Compound & System & Theory & Remark & E$_{des}$ of the etch product [eV] \\
\hline
clean Y$_{2}$O$_{3}$(111), bixbyite (D5_3) structure & reaction YCl3(en)* + 3 H* (on O) → Y vacancy holding 3 H + YCl3(en)(g) (en = ethylenediamine) at a top Y atom (originally bonded to 5 O), 1.94 nm² cell & ωB97M-V//r²SCAN+rVV10 & not checked against measurements; a state may be metastable & 6.66 \\
sixfold-coordinated site on the α-AlF$_{3}$ (01$\bar{1}$2) surface & reaction Al(CH3COO)* + 2 F* → Al vacancy + AlF2(CH3COO)(g) at a top Al atom (originally bonded to 6 F), 1.92 nm² cell & HSE06-D3(BJ)//r²SCAN+rVV10 & not checked against measurements & 6.02 \\
fluorinated m-HfO$_{2}$($\bar{1}$11) with 18.3 F/nm² & reaction Hf(OH)2* + 2 F* → Hf vacancy + HfF2(OH)2(g) at a top Hf atom (originally bonded to 6 F; already out on the surface, 6.3 Å from its lattice site), in a rebuilt form of the surface, 1.31 nm² cell & ωB97M-V//r²SCAN+rVV10 & not checked against measurements; the surface has many rebuilt forms, and lower ones may exist; the surface is metastable, as it has a lower form & 3.07 \\
β-ZrF4(100) with one added ZrF4 unit & reaction ZrH3* + F* → ZrH3F(g) at the added Zr atom (originally bonded to 6 F), 1.54 nm² cell & ωB97M-V//r²SCAN+rVV10 & not checked against measurements & 2.72 \\
SnF$_{4}$ (001) surface & reaction Sn(Me2amd)2* + 2 F* → Sn vacancy + SnF2(Me2amd)2(g) (Me2amd = N,N'-dimethylacetamidinate) at a top Sn atom (originally bonded to 6 F), 1.65 nm² cell & rev-vdW-DF2//r²SCAN+rVV10 & not checked against measurements & 3.81 \\
LaCl$_{3}$ (10$\bar{1}$0) surface & reaction La(NMe2)2* + Cl* → La vacancy + LaCl(NMe2)2(g) at a top La atom (originally bonded to 8 Cl), 1.96 nm² cell & rev-vdW-DF2//r²SCAN+rVV10 & not checked against measurements & 4.22 \\